First-principles data

| Crystal | Space group | Method | Remark | Mean Co spin magnetic moment including the spin polarization it induces [μB] |
|---|---|---|---|---|
| Y2Co2Ga3 | C2/m | r2SCAN | With all its spins parallel, the crystal lies 20 meV per spin above this order in r2SCAN, which is far less than in the model. So its spins don't follow the model, and none of these values can be relied on | 0.57 |